C (space group Fd-3m, #227), defect pair of Sn on a lattice site and a H interstitial defect, almost C_3v-symmetric defect with charge +1
functional: HSE06 at r2SCAN's lattice
H-C bond distance at the defect site: 1.038 Å